Calculated properties

LAK on r2SCAN geometries run on amorphous oxide of Ga and Zn in the atomic ratio 1:1, O atom (bonded to 2 Ga and 2 Zn; 3.03 Å from the defect) at an O vacancy (charge +2; the missing O was bonded to 1 Ga and 2 Zn; nearest metals Zn at 2.5 Å, Zn at 2.5 Å, Ga at 2.8 Å, Ga at 3.1 Å and Ga at 3.4 Å) (remark: such values missed their lab check; a learned potential made the glass; includes a lasting rearrangement of the glass) finished: ¹⁷O quadrupolar coupling constant C_Q = 3.21 MHz
G0W0@ωB97X-D3(BJ)//ωB97X-D3(BJ) run on gaseous tfac, name: the neutral radical of the trifluoroacetylacetonato ligand (remark: not checked against measurements) finished: ionization energy of occupied level 19, counted from the highest, degenerate levels grouped = 17.2 eV, ionization energy of occupied level 20, counted from the highest, degenerate levels grouped = 17.4 eV, ionization energy of occupied level 21, counted from the highest, degenerate levels grouped = 18.5 eV, ionization energy of occupied level 22, counted from the highest, degenerate levels grouped = 19.5 eV, ionization energy of occupied level 23, counted from the highest, degenerate levels grouped = 20.8 eV, ionization energy of occupied level 24, counted from the highest, degenerate levels grouped = 21.9 eV